S on O's site next to Ta on Hf's site in monoclinic HfO2 in P21/c (charge +1, on the O site with 3 Hf at 2.04 to 2.14 Å, atom: Hf with 6 O at 2.03 to 2.25 Å and 1 S at 2.55 Å, 2.6 Å from the defect) was studied in r2SCAN, where its Hf Bader charge q (ground state) equals 2.59 e and its change in Hf Bader charge relative to the perfect crystal equals -0.06 e.